Computed values

DFT (PBEsol) predicts that ZrTaTi2 (Fm-3m) has an E_f of 0.11 eV/atom. WC predicts that KSrNb2O6 (P4/mmm) has an E_f of -3.01 eV/atom.